SnZrSe4 [I-4] / rev-vdW-DF2 / lowest zone-centre optic mode frequency (negative when imaginary): 41.60 1/cm
CuGaI4 [I-4], at 1 GPa / PBEsol / lowest zone-centre optic mode frequency (negative when imaginary): 44.04 1/cm
Mg2Cd4S3Se3 [P2/m] / PBEsol / lowest zone-centre optic mode frequency (negative when imaginary): 43.92 1/cm
Si6C4SnGe [Cm] / optB88-vdW / D(E) averaged from about 0.4 eV below to about 0.4 eV above E_F: 0.116 states/eV per atom
antifluorite lithium oxide, ε_[001] = +4.5%, uniaxial / r2SCAN / static dielectric constant ε_0: 7.6 [experimental value: unstrained Li2O (Fm-3m): static permittivity 8.1 (single crystal, 298 K)]
Hf4Te3Se [C2] / optB88-vdW / calculated energy gap: 0.00 eV
W8Pd [I4/mmm] / r2SCAN / elastic stiffness c33: 467.2 GPa / elastic stiffness c44: 106.3 GPa / polycrystalline Poisson's ratio ν (Hill average): 0.345 / polycrystalline longitudinal sound velocity: 4.856 km s⁻¹ / polycrystalline transverse sound velocity: 2.363 km s⁻¹ / Debye temperature from elastic wave velocities: 314.4 K
Zr3W2 [I4/mmm] / PBEsol / D(E) averaged from about 0.2 eV below to about 0.2 eV above E_F: 1.517 states/eV per atom / G_Hill: 36.83 GPa / modulus of elasticity (Hill average): 101.3 GPa / elastic stiffness c11: 197.0 GPa / elastic stiffness c12: 120.8 GPa / elastic stiffness c13: 102.4 GPa